Calculated properties

According to r²SCAN+rVV10, a surface Co atom (bonded to 7 Si, and to C of the adsorbate; 0.3 Å below the adsorbate-free surface's top heavy atom) beside intact adsorbed W(CO)6 on bare CoSi2(111), ending in a Si-Co-Si trilayer (coverage 0.91 per nm²) (remark: partly dissociated, with a bond stretched by over 18%; at best metastable, as a reacted form is lower) has a shortest bond length Co-Si of 2.26 Å, a longest bond length Co-Si of 2.58 Å and a bond length Co-C (to the adsorbate) of 1.81 Å. According to r²SCAN, Re_Zr in m-ZrO2 (N↑ − N↓ equivalent to 1 μB at q = -4 and 0 μB at q = -5) (remark: one charge is never the lowest (negative U); such values missed their lab check) has a relaxation energy (charge -4, from the geometry of charge -5) of 0.67 eV, a Huang Rhys factor (charge -4, from the geometry of charge -5) of 15, an effective phonon energy (charge -4, along the -4/-5 configuration coordinate) of 33 meV, a relaxation energy (charge -5, from the geometry of charge -4) of 0.60 eV, a Huang Rhys factor (charge -5, from the geometry of charge -4) of 14 and an effective phonon energy (charge -5, along the -4/-5 configuration coordinate) of 32 meV. At the r²SCAN+rVV10 level, Ca-alloyed BaTiO3 perovskite with 4 Ca on the Ba sublattice per 8 formula units (one quasi-random cell, stress-free, space group Pmm2) (remark: not checked against measurements) shows a largest displacement of O from its ideal site of 0.32 Å. According to RPBE, Y_Sc in L12 Al3Sc (remark: not checked against measurements) has an isotropic principal value of the elastic dipole (positive if it expands the crystal) of 4.2 eV. According to HSE06-D3//r²SCAN+rVV10, hydroxylated wurtzite ZnO(0001) (5.6 bridging OH per nm²) with adsorbed SiH2Cl2 (coverage 0.92 per nm², reacted: split into SiH2Cl (on O) and Cl (on Zn), 1 Si-Cl bond opened) (remark: not checked against measurements; the slab has an unscreened polarization field; other products may be lower) has a reactive adsorption energy from the gas (negative if exothermic) of -3.46 eV. At the r²SCAN+rVV10 level, Ca-alloyed SrTiO3 perovskite with 3 Ca on the Sr sublattice per 8 formula units (one quasi-random cell, stress-free, space group Pm) (remark: not checked against measurements) shows a share of O in the valence band edge of 0.97 and a share of Ti in the conduction band edge of 0.94. At the r²SCAN level, C_Si at the (114)[1-10] symmetric tilt grain boundary in C11b WSi2 (solute coverage of one atom per 0.82 nm²) (remark: not checked against measurements) shows a Rice-Wang change in the work of separation per solute atom (negative if embrittling) (solute at its most stable site on either fracture surface) of -0.61 eV, a change in the work of separation per area (solute at its most stable site on either fracture surface) of -0.12 J/m² and a free-surface segregation energy from a substitutional site in bulk WSi2 (negative if bound) (solute at its most stable site on either fracture surface) of -3.14 eV. According to r²SCAN+rVV10//rev-vdW-DF2, atomic H adsorbed on Al-terminated RuAl(100) precovered with 7.4 CH3 per nm² (1.07 nm² cell) (remark: the same calculation in rev-vdW-DF2 missed its lab check on clean surfaces) has a formation energy (against H2(g)) of -0.53 eV and a change in adsorption energy from the clean surface (positive if weaker) of -0.43 eV. According to transition-state theory on r²SCAN+rVV10, the reaction CH3O3S* + H2O → MeSO3H + OH* at a full inhibitor layer of methanesulfonic acid (bound by MeSO3H → CH3SO3* + ½ H2; 5.4 per nm²) on bare Cu(111) (1.48 nm² cell, gas at 10 Pa) (remark: this method missed its lab check on layers' densities and losses; includes a rearrangement of the surface; other bonds change too) has a Arrhenius activation energy of the reaction from the adsorbed state (250 °C) of 0.73 eV, a log10 of the prefactor of the reaction from the adsorbed state in s⁻¹ (250 °C) of 13.1 and a log10 of the rate constant of the reaction from the adsorbed state in s⁻¹ (250 °C) of 6.2. According to PBEsol on HSE06 geometries, N_i in wurtzite AlN (charge 0, spin 1/2, about Cs symmetry, nucleus: Al with 4 N at 1.84 to 1.87 Å, 1.84 Å from the atom with the most spin) has a quadrupole coupling eQVzz/h of ²⁷Al of 5.01 MHz and a net spin on the atom (in its Voronoi cell) of 0.012 electrons. According to HSE06, P_S in hawleyite (CdS) (remark: a charge may not be stable; not checked against measurements) has an emission width at 300 K (electron capture at charge 0) of 0.37 eV. At the PBE0-D3(BJ)//ωB97X-D3(BJ) level, the gas-phase DEA reaction GaH(OH2) + e⁻ → Ga(OH2) + H⁻ (remark: not checked against measurements) shows a thermochemical threshold energy at 0 K of 2.16 eV.